Computed values

## NiWP2 in P63/mmc, (10-10) surface, 8.6 Å film
r²SCAN results
⟨dNN⟩: 2.306 Å
distance between the top and bottom atomic planes of the slab: 7.837 Å
minimum interatomic distance: 2.196 Å

## monoclinic NaRuPb2O6(0 0 1) surface in P21/c, No. 14, 12.1 Å film
r²SCAN results
⟨dNN⟩: 2.018 Å
distance between the top and bottom atomic planes of the slab: 11.84 Å
minimum interatomic distance: 1.791 Å

## tetragonal MgHfNi2Bi2(1 1 0) surface in I-42d, No. 122, 4.4 Å film
PBEsol results
⟨dNN⟩: 2.506 Å
distance between the top and bottom atomic planes of the slab: 2.879 Å
minimum interatomic distance: 2.360 Å

## tetragonal YCu4Al2(1 0 1) surface in I4/mmm, No. 139, 11.9 Å film
r²SCAN results
⟨dNN⟩: 2.501 Å
distance between the top and bottom atomic planes of the slab: 10.14 Å
minimum interatomic distance: 2.386 Å